Calculated properties

compound & symmetry & case & theory & remark & result \\
\hline
tetragonal Cu3AsTe4 & No. 121 & - & r2SCAN+rVV10 & - & bulk modulus 60 GPa \\
irarsite (IrAsS) & No. 198 & (111) surface plane & r2SCAN+rVV10 & may be polar & surface energy 2.3 J/m² \\
orthorhombic Ba2RhPd & No. 51 & - & DFT-r2SCAN & - & calculated band gap 0.0 eV \\
hexagonal SrZrN2 & No. 194 & - & DFT-r2SCAN & - & density 5.93 g/cm³; energy above competing phases -87 meV/atom; cohesive energy 5.83 eV/atom \\
tetragonal LuScTi4Ni8Pd10 & No. 123 & - & DFT-r2SCAN & - & energy of formation -0.6 eV per atom \\
tetragonal MnPd5Cd4 & No. 123 & - & DFT-r2SCAN & - & shear modulus 50 GPa; Young's modulus 132 GPa \\
AgCu2Ga3O6 & P-3m1 & - & DD-r2SCANH with spin-orbit coupling & - & calculated band gap 2.2 eV \\
monoclinic Rb6Ta5V5O28 & No. 8 & ion: Cu, by: interstitial, directions: 1 & a search for hops corrected in HSE06 (with a learned potential, which alone relaxed some or all structures) & - & migration barrier for interstitial Cu along the easiest path, by HSE06 3.21 eV \\
orthorhombic AsPSe3 & No. 34 & - & r2SCAN+D4 & - & bulk modulus 17 GPa \\
Zn2As2O7 & C2/c & - & GW (G0W0@r2SCAN) & - & calculated band gap 5.1 eV \\
triclinic Ca5Mn11BeZnP12 & No. 1 & - & DFT-r2SCAN & - & largest atomic moment 3.87 μB; magnetisation 0.00 T; lead of parallel spins over the best other order -393 meV per magnetic atom \\
rhombohedral uranium(III) nitride & No. 166 & (10-11) surface plane & r2SCAN+rVV10 & - & surface energy 2.4 J/m² \\
orthorhombic IrSiTe & No. 61 & (001) surface plane & DFT-r2SCAN & - & ionization potential 5.5 eV \\
Lu2Si2O7 & Fd-3m & - & DFT-r2SCAN & without LO-TO splitting & top optical phonon 802 cm⁻¹ \\
orthorhombic La3SbN & No. 62 & - & DFT-r2SCAN & the magnetic order is undecided & largest atomic moment 0.15 μB; magnetisation 0.04 T; size of the spin polarisation at Fermi level 15 % \\
triclinic Sb3O3(BO3) & No. 2 & - & DFT-r2SCAN & - & energy of formation -1.7 eV per atom \\
orthorhombic strontium tetrafluoroberyllate & No. 62 & - & DFT-HSE06 & - & calculated band gap 9.9 eV \\
monoclinic PtIn & No. 12 & (100) surface plane & the study of adsorption in HSE06+D4 (starting from r2SCAN's structures) & - & adsorption energy of H by HSE06+D4 -0.64 eV; adsorption energy of S by HSE06+D4 -0.86 eV; adsorption energy of H less that of S by HSE06+D4 0.22 eV \\
Ca15PoS14 & Immm & - & DFT-HSE06 & - & calculated band gap 2.0 eV \\
triclinic Si39P2Se40S39 & No. 1 & - & vdW-DF3-opt2 & - & volume 24 Å³ per atom \\
tetragonal MgAu3 & No. 139 & - & DFT-r2SCAN & - & net moment 0.0 μB per atom \\
Li2Al2W3TeO16 & P2 & - & DD-r2SCANH with spin-orbit coupling & - & calculated band gap 4.9 eV \\
SrCu9Al4 & I4/mcm & (102) surface & DFT-r2SCAN & - & surface energy 1.5 J/m² \\
orthorhombic Ce5Cu2Th2O16 & No. 70 & - & r2SCAN+U & - & shear modulus 70 GPa; Young's modulus 186 GPa \\